Computed values

* YPd2ZnGa2 [#164]: PET-OMat-S (machine-learned potential) (remark: without LO-TO splitting) highest zone-center phonon 200 cm⁻¹
* KLiTlSb [#160]: PET-OMAD-S (machine-learned potential) (remark: without LO-TO splitting) highest zone-center phonon 353 cm⁻¹
* Co3PtPd [#160]: r2SCAN (remark: without LO-TO splitting) highest zone-center phonon 279 cm⁻¹
* ScFe6Ge4 [#166]: PET-OMat-S (machine-learned potential) (remark: not the ground state; without LO-TO splitting) highest zone-center phonon 314 cm⁻¹
* CsSnF3 (cesium tin fluoride) [#62]: PET-MAD-S 1.6 (machine-learned potential) (remark: without LO-TO splitting) highest zone-center phonon 473 cm⁻¹
* Sc5Pt4Ga [#123]: PET-MAD-S 1.6 (machine-learned potential) (remark: without LO-TO splitting) highest zone-center phonon 269 cm⁻¹
* Ir2CoZn [#160]: MACE-MPA-0 (machine-learned potential) (remark: without LO-TO splitting) highest zone-center phonon 228 cm⁻¹
* CaNi4Sb2 [#140]: PBEsol (remark: without LO-TO splitting) highest zone-center phonon 272 cm⁻¹